DFT results

Ba2In3Sn [Pmm2] / r2SCAN / reflectance dip wavelength: 520 nm / dip reflectivity R_dip: 39 %
PuPa2Ba3As6 [C2/m, monoclinic] / r2SCAN+rVV10 / formation energy per atom: -1.4 eV atom⁻¹
Y2Nb4Zn3C3 [C2/c] / r2SCAN / average net Bader charge per Y atom: 1.68 e / average net Bader charge per Nb atom: 1.21 e / average net Bader charge per Zn atom: -0.83 e / average net Bader charge per C atom: -1.90 e
AgCu3 [P4/nmm, tetragonal] / r2SCAN / minimum Cu–Cu interatomic distance: 2.48 Å / minimum Ag–Ag interatomic distance: 2.72 Å
BeNaAs [P6_3/mmc, hexagonal] / r2SCAN / bandgap pressure coefficient αP: 6.5 meV/GPa / theoretical volume deformation potential of the band gap aV: -0.27 eV / theoretical V(∂Eg^dir/∂V): -5.50 eV / inverse volume compressibility: 41.1 GPa
Ag6Au5 [C2/m] / r2SCAN / Fermi-level DOS projected onto Ag 4d orbitals (per eV per Ag atom): 0.038 / Fermi-level DOS projected onto Au 5d orbitals (per eV per Au atom): 0.076
chalcopyrite SnZnN2 [I-42d, tetragonal] / r2SCAN with spin–orbit coupling / spin splitting of the valence band: 0.00 meV / conduction-band spin splitting: 0.00 meV
Pt8Fe2Cr [C2/m, monoclinic] / r2SCAN / N(EF) including spin-orbit coupling: 0.71 per eV per atom / cohesive energy including spin-orbit coupling: 5.16 eV atom⁻¹